Simulation summary

PBEsol on r2SCAN geometries gives a neutral Ir vacancy in Ir in Fm-3m (remark: not checked against measurements) an energy of formation of 1.84 eV.

DD-PBE0 predicts that an interstitially incorporated H2 molecule in amorphous InGaZnO4 prepared by melt quenching at 3 K/ps (Fermi level at the conduction band minimum, against H2 gas) (remark: a learned potential made the glass; not checked against measurements) has a spread (1σ) in formation energy over sites adjacent to voids for H2 that stays intact at charge 0 of 0.05 eV.